| crystal | symmetry | method | result |
|---|---|---|---|
| triclinic BiMnNbO₅ | P-1 | r2SCAN+U | m*_DOS (electrons) 6.3 m₀; N_C (300 K) 3.9e+20 per cm³; ΔE to next CB (same spin) 0.02 eV; effective mass of holes 29 m₀; effective hole mass for density of states calculations 14 m₀; N_V (300 K) 1.3e+21 per cm³ |
| LiRh(CO3)2 | R-3 | DFT-r2SCAN | m*_DOS (electrons) 12 m₀; N_C (300 K) 1e+21 per cm³; E_CB2 − E_CB1 0.20 eV; effective mass of holes 6.9 m₀; effective hole mass for density of states calculations 16 m₀; N_V (300 K) 1.6e+21 per cm³ |
| rhombohedral KNaPb₂Br₆ | R3 | r2SCAN+rVV10 | m*_DOS (electrons) 3.2 m₀; N_C (300 K) 1.4e+20 per cm³; E_CB2 − E_CB1 0.00 eV; effective mass of holes 0.61 m₀; effective hole mass for density of states calculations 0.58 m₀; N_V (300 K) 1.1e+19 per cm³ |
| CuInCl4 | I-4 | r2SCAN+rVV10 | m*_DOS (electrons) 0.48 m₀; N_C (300 K) 8.3e+18 per cm³; E_CB2 − E_CB1 2.82 eV; effective mass of holes 17 m₀; effective hole mass for density of states calculations 24 m₀; N_V (300 K) 2.9e+21 per cm³ |
| cubic ScRhZn₄ | F-43m | DFT-r2SCAN | m*_DOS (electrons) 3.1 m₀; N_C (300 K) 1.4e+20 per cm³; E_CB2 − E_CB1 0.32 eV; effective mass of holes 0.17 m₀; effective hole mass for density of states calculations 0.58 m₀; N_V (300 K) 1.1e+19 per cm³ |
| trigonal Tl₃NpBr₂F₆ | P-3m1 | DFT-r2SCAN | m*_DOS (electrons) 21 m₀; N_C (300 K) 2.5e+21 per cm³; ΔE to next CB (same spin) 0.00 eV; energy separation to the opposite-spin conduction band minimum 0.50 eV; effective mass of holes 0.54 m₀; effective hole mass for density of states calculations 0.48 m₀ |
| monoclinic BaGeP₂ | C2/c | r2SCAN+rVV10 | m*_DOS (electrons) 0.44 m₀; N_C (300 K) 7.3e+18 per cm³; E_CB2 − E_CB1 0.18 eV; effective mass of holes 1.2 m₀; effective hole mass for density of states calculations 3.7 m₀; N_V (300 K) 1.8e+20 per cm³ |
| triclinic C₁₀H₁₉NO₆ | P1 | r2SCAN+rVV10 | m*_DOS (electrons) 3.4 m₀; N_C (300 K) 1.5e+20 per cm³; E_CB2 − E_CB1 0.34 eV; effective mass of holes 3.8 m₀; effective hole mass for density of states calculations 4.4 m₀; N_V (300 K) 2.3e+20 per cm³ |
| cubic Fr₂PdCl₆ | Fm-3m | r2SCAN+rVV10 | m*_DOS (electrons) 2.1 m₀; N_C (300 K) 7.6e+19 per cm³; E_CB2 − E_CB1 0.48 eV; effective mass of holes 3.6 m₀; effective hole mass for density of states calculations 12 m₀; N_V (300 K) 1e+21 per cm³ |
| trigonal Li₃DyP₂ | P-3m1 | DFT-r2SCAN | m*_DOS (electrons) 0.91 m₀; N_C (300 K) 2.2e+19 per cm³; E_CB2 − E_CB1 2.37 eV; effective mass of holes 0.38 m₀; effective hole mass for density of states calculations 0.60 m₀; N_V (300 K) 1.2e+19 per cm³ |
| monoclinic C₁₆H₁₂Cl₂O₃ | Cc | r2SCAN+rVV10 | m*_DOS (electrons) 11 m₀; N_C (300 K) 9.2e+20 per cm³; E_CB2 − E_CB1 0.00 eV; effective hole mass for density of states calculations 15 m₀; N_V (300 K) 1.5e+21 per cm³; energy separation between the two highest valence bands 0.00 eV |
| monoclinic Tl₂Ca₂US₆ | C2/m | r2SCAN+rVV10 | m*_DOS (electrons) 24 m₀; N_C (300 K) 3e+21 per cm³; E_CB2 − E_CB1 0.21 eV; effective mass of holes 1.4 m₀; effective hole mass for density of states calculations 3.1 m₀; N_V (300 K) 1.3e+20 per cm³ |